- unsupported 12-cation-layer (011) slab cleaved from ferroelectric o-HfO2 (Pca21), polarization along c, 1 OH⁻ adsorbed on the positive surface and 1 H⁺ on the negative surface per 37 Å² cell: r²SCAN+rVV10 (remark: not checked against measurements; the bare film is only metastable) formation energy per pair of surface charges from the clean film and H2O (negative when energetically favoured) -3.894 eV
- a free-standing (100) film of 6 cation layers cut from antipolar orthorhombic (Pbca) Hf0.5Zr0.5O2, indexed on a 10.0 × 5.2 × 5.1 Å cell, Hf and Zr in alternate planes, with 3 H2O taken up on each face per 27 Å² cell: one-shot HSE06 on r²SCAN+rVV10 orbitals and geometries (remark: the same calculation in r2SCAN+rVV10 missed its lab check; the bare film is only metastable) E_ads per H2O on the clean slab (negative if exothermic) -1.188 eV
- unsupported 6-cation-layer (001) slab cleaved from ferroelectric o-ZrO2 (Pca21), polar axis: c, cell area: 27 Å², H2O uptake: 3 per face per cell, face labels: as-cut polarization: one-shot HSE06 on r²SCAN+rVV10 orbitals and geometries (remark: the same calculation in r2SCAN+rVV10 missed its lab check; the film left that phase as it relaxed, and what it became depends on the search; rough, as the bare film leaves this phase) E_ads per H2O on the clean slab (negative if exothermic) -0.944 eV